{"compound": "clean W(110)", "system": "C atom (in C6H15O3Si; bonded to 2 H, O and C; C-O 1.43 Å, C-C 1.51 Å) of reacted Si(OEt)4 (split into C6H15O3Si (on W) and C2H5O (on W)), surface coverage 0.88 nm⁻²", "method": "RPBE ΔSCF on r2SCAN+rVV10 geometries", "remark": "not checked against measurements; other products may be lower; the hole is probably overscreened in this small cell", "core-level C 1s binding-energy shift (relative to C bonded to 2 H, O and C in gaseous Si(OEt)4, after adding the adsorbate-free surface's work function) [eV]": -0.71}